compound, case, functional, dipole moment [D]
gaseous GeMe(SiH3), name: methyl(silyl)germanium, ωB97M-V without VV10//ωB97X-D3(BJ), 0.97